Computed values

Sb4OSe4Te in Cm / PBE+D3(BJ) / shortest distance from Te to its first shell of neighbours 2.935 Å / longest distance from Te to its first shell of neighbours 3.457 Å
As2Te3 in C2/m / PBE+D3(BJ) / shortest distance from Te to its first shell of neighbours 2.685 Å / longest distance from Te to its first shell of neighbours 3.126 Å
In4TeSeS2 in Pm / PBEsol / shortest distance from Te to its first shell of neighbours 2.815 Å / longest distance from Te to its first shell of neighbours 2.878 Å
In2SbAsSeTe5 in Pm / PBE+D3(BJ) / shortest distance from Te to its first shell of neighbours 2.781 Å / longest distance from Te to its first shell of neighbours 3.098 Å